Simulation summary

With r²SCAN+rVV10, we obtain for the etch step (*Si)2(*SiH)Si• + CF4(g) → (*Si)2(*SiH)SiF + CF3(g) (the dangling bond taking F from CF4) on Si(100)-(2×1), with one H on each dimer atom (1.18 nm² cell) an interatomic distance between the newly bonded Si and F atoms in the product of 1.62 Å.